First-principles data

Crystal	Space group	Theory	Result
monoclinic HgPbCaO4	P2/m, monoclinic	r²SCAN	distance to the convex hull 37 meV/atom; cohesive energy 3.87 eV/atom; crystallographic density D_x 8.68 g/cm^3; E_form (SOC) -1.441 eV/atom
tetragonal PtRh5Fe4	P4/mmm, tetragonal	r²SCAN	DOS at E_F 0.54 per eV per atom
tetragonal Au2BaGe2	P4/nmm, tetragonal	r²SCAN	imaginary part of the dielectric constant due to interband transitions at 0.5 eV 61; imaginary part of the dielectric constant due to interband transitions at 0.75 eV 37; imaginary part of the dielectric constant due to interband transitions at 1 eV 19; imaginary part of the dielectric constant due to interband transitions at 1.25 eV 20; imaginary part of the dielectric constant due to interband transitions at 1.5 eV 18; imaginary part of the dielectric constant due to interband transitions at 2 eV 13
orthorhombic PbCa3H2	Cmcm, orthorhombic	r²SCAN	r2SCAN E_g w/o SOC 0.37 eV
cubic AgHf3	Pm-3n, cubic	r²SCAN	imaginary part of the dielectric constant due to interband transitions at 0.5 eV 56; imaginary part of the dielectric constant due to interband transitions at 0.75 eV 39; imaginary part of the dielectric constant due to interband transitions at 1 eV 38; imaginary part of the dielectric constant due to interband transitions at 1.25 eV 35; imaginary part of the dielectric constant due to interband transitions at 1.5 eV 41; imaginary part of the dielectric constant due to interband transitions at 2 eV 26
monoclinic HoSm2Tl3Te6	C2/m, monoclinic	r2SCAN+rVV10	average electron effective mass 0.59 m0
alpha-ReO2	-	HSE06	maximum absolute local magnetic moment on Re (atomic-sphere integration) 0.92 Bohr magnetons
Mg4Ag2In	R-3m	r²SCAN	ΔE_f -0.11 eV/atom